DFT results

Calculations on Bi14O16(SeO4)5 (C2) with r2SCAN meta-GGA yield a formation energy of -1.2 eV/atom.

With r²SCAN+rVV10, we obtain for LiTl2AsS4 (Fddd, orthorhombic) a formation energy of -0.5 eV/atom.

Calculations on a random alloy of Ni0.746Cu0.254 (Fm-3m) with r2SCAN meta-GGA yield a formation energy of 0.0 eV/atom.

Calculations on a random solid solution of Ni0.938Cu0.062O (Fm-3m, cubic) with r²SCAN+U yield a formation energy of -1.2 eV/atom.

Calculations on a random solid solution of In0.5Ga0.5Se (R3m, rhombohedral) with r²SCAN+rVV10 yield a formation energy of -0.7 eV/atom.

Calculations on CuGeO3 (C2/m, monoclinic) with r²SCAN+rVV10 yield a formation energy of -1.4 eV/atom.

Calculations on a random solid solution of Gd2Sn0.5Ru1.5O7 (Fd-3m, cubic) with r2SCAN meta-GGA yield a formation energy of -2.5 eV/atom.

With r²SCAN+rVV10, we obtain for a random solid solution of Ge0.875Pb0.125Se (Pnma, orthorhombic) a formation energy of -0.3 eV/atom.

Calculations on Ba4LaO5 (I4) with r2SCAN meta-GGA yield a formation energy of -2.8 eV/atom.

Calculations on a random alloy of Sn0.5Y0.5Te (Fm-3m) with r²SCAN+rVV10 (remark: The cell didn't keep the structure that is given, since its atoms moved up to 3.8 Å from their sites and it was strained by 8%, so its values are those of a distorted form) yield a formation energy of -1.0 eV/atom.

Calculations on a random solid solution of Hf0.75Zr0.25B2 (P6/mmm, hexagonal) with r2SCAN meta-GGA yield a formation energy of -1.1 eV/atom.

Calculations on a random solid solution of Gd0.25Ho0.75TaO4 (P2/c, monoclinic) with r2SCAN meta-GGA yield a formation energy of -3.6 eV/atom.